Calculated properties

α-cristobalite SiO2(101) with 4.9 single silanols per nm², band of the antisymmetric N-C stretch of CH3 bonded to N (mixed with the rock of CH3 bonded to N; the higher in wavenumber of 2 such; one mode per cell) at the reacting site before the step O-Hf(C5H5)(NMe2)2* → O-HfH(C5H5)(NMe2)* + MeN=CH2 (earlier: HfCp(NMe2)3 binds at O-H and loses NMe2 as HNMe2), 1.6 nm² cell by GGA-PBEsol -> average interatomic distance in the bonds that stretch 1.445 angstrom
Si(100)-(2×1), with one NH2 and one H on each dimer, and every NH2 on the same side of the row, band of the symmetric N-H stretch of NH2 bonded to Si (one mode per cell) at the reacting site after the step N-H* + SiMe3(NMe2) → N-SiMe3* + HNMe2, 1.2 nm² cell by r2SCAN+rVV10 (remark: the product may have lower forms) -> average interatomic distance in the bonds that stretch 1.015 angstrom, Cartesian IFC between the bonded atoms in the bond direction 40.8 eV/Å²
(0001) surface of β-Si3N4 bearing 6.0 NH2 and 6.0 NH per square nanometer, band of the antisymmetric Si-N stretch of NH bonded to two Si (one mode per cell) at the reacting site after the step N-H* + SiMe2(NMe2)2 → N-SiMe(NMe2)2* + CH4, 1.5 nm² cell by rev-vdW-DF2 (remark: the product may have lower forms) -> average interatomic distance in the bonds that stretch 1.742 angstrom
clean α-Al2O3(0001) surface, band of the C-H stretch of CH3 bonded to Si (one mode per cell) at the reacting site after the step SiMe3(NMe2) → SiMe3* + NMe2*, 1.4 nm² cell by r2SCAN+rVV10 (remark: the product may have lower forms) -> average interatomic distance in the bonds that stretch 1.092 angstrom, Cartesian IFC between the bonded atoms in the bond direction 30.6 eV/Å²
hydroxylated (-111) face of monoclinic-phase HfO2 with singly coordinated OH at 2.3 nm⁻² and bridging OH at 2.3 nm⁻², band of the Hf-O stretch of OH bonded to Hf (mixed with the torsion of OH bonded to Hf; one mode per cell) at the reacting site before the step O-H* + SiMe3Cl → O-SiMe3* + HCl, 1.3 nm² cell by r2SCAN+rVV10 -> average interatomic distance in the bonds that stretch 2.037 angstrom, Cartesian IFC between the bonded atoms in the bond direction 12.6 eV/Å², weight of the assigned motion in the band 68 %